| crystal | symmetry | theory | density of states within about 0.4 eV of the Fermi level [states/eV per atom] |
|---|---|---|---|
| A15 Mo3Sn | Pm-3n | LAK | 0.588 |